Task: estimate the PBEsol result for Y3Ge2 [P4/mbm].
Answer: formation enthalpy -0.9 eV per atom

Task: estimate the HSE06 result for a neutral aluminum vacancy (VAl) (site 1 of 4) in indium aluminum phosphide (InAl<sub>2</sub>P<sub>3</sub>) [P3m1, trigonal] (48 atoms per supercell, pure elements as reference) (remark: doubtful: it includes the strain energy of another functional's geometry).
Answer: defect formation enthalpy ΔH<sub>f</sub> 5.5 eV